Task: estimate the LDA result for SiGe (space group P-6m2) (+0.8% biaxial strain in the (10-10) plane).
Answer: total energy per atom referenced to zero strain 1.631 meV atom⁻¹ and average of the two in-plane principal stresses (tension taken as positive) 1.535 GPa

Q: What does PBEsol give for Ga6AlP3As4 (space group R3m)?
A: The formation energy is -0.4 eV per atom.